Within r²SCAN+rVV10, Al₂ZnSiN₄(110) surface [I-42m] is found to have an electron affinity at the semilocal level of 2.64 eV and a semilocal ionisation potential IP = E_vac − EV of 6.43 eV.
Within r²SCAN+rVV10, B3 aluminum phosphide(110) surface is found to have an electron affinity at the semilocal level of 4.08 eV and a semilocal ionisation potential IP = E_vac − EV of 5.95 eV.
silver hexafluorotantalate(100) surface [Fm-3m] was studied in r²SCAN+rVV10, where its electron affinity at the semilocal level equals 3.29 eV and its semilocal ionisation potential IP = E_vac − EV equals 7.13 eV.
Within r²SCAN+rVV10, calcium metaniobate(110) surface [Fm-3m] (remark: about 1.3 eV less on a face of like energy; a learned potential puts a cut that couldn't be used 0.21 J/m² lower; the crystal distorts in a learned potential) is found to have an electron affinity at the semilocal level of 5.32 eV and a semilocal ionisation potential IP = E_vac − EV of 7.29 eV.
Within r2SCAN, lead lutetium tantalate(110) surface [I4/m] (remark: from the mean of two faces 0.5 eV apart; about 0.7 eV more on a face of like energy; the crystal distorts in a learned potential) is found to have an electron affinity at the semilocal level of 2.40 eV and a semilocal ionisation potential IP = E_vac − EV of 4.96 eV.
Within r2SCAN, the (001) surface of beta-Sr2SiO4 [P21/c] (remark: about 1.2 eV more on a face of like energy) is found to have an electron affinity at the semilocal level of -0.94 eV and a semilocal ionisation potential IP = E_vac − EV of 4.46 eV.
Within r²SCAN+rVV10, ZnAg₂SiS₄(010) surface [Pc] is found to have an electron affinity at the semilocal level of 3.96 eV and a semilocal ionisation potential IP = E_vac − EV of 6.21 eV.
Within r2SCAN, orthorhombic copper cadmium germanium sulfide(010) surface is found to have an electron affinity at the semilocal level of 4.41 eV and a semilocal ionisation potential IP = E_vac − EV of 5.22 eV.
HgCu₂SiTe₂Se₂(100) surface [C2] was studied in r²SCAN+rVV10, where its electron affinity at the semilocal level equals 4.33 eV and its semilocal ionisation potential IP = E_vac − EV equals 4.56 eV.
MoAs₂O₆(010) surface [Aea2] was studied in r²SCAN+rVV10, where its electron affinity at the semilocal level equals 5.64 eV and its semilocal ionisation potential IP = E_vac − EV equals 7.49 eV.
Within r2SCAN, a (101)-oriented surface of strontium zirconium oxide Sr₂ZrO₄ [Pbam] is found to have an electron affinity at the semilocal level of 0.54 eV and a semilocal ionisation potential IP = E_vac − EV of 4.62 eV.
Within r²SCAN+rVV10, α-niobium dioxide(100) surface is found to have an electron affinity at the semilocal level of 3.78 eV and a semilocal ionisation potential IP = E_vac − EV of 4.48 eV.